First-principles data

## clean Cu(111) surface, surface Cu atom (bonded to 9 Cu, and to I of the adsorbate; level with the adsorbate-free surface's top heavy atom; one of 3 alike) beside reacted HI (split into I (on Cu) and H (on Cu)), at a coverage of 1.14/nm²
r²SCAN+rVV10 results
remark: other products may be lower
shortest Cu–Cu bond length: 2.49 Å
longest Cu–Cu bond length: 2.59 Å
Cu–I bond length to the adsorbate: 2.65 Å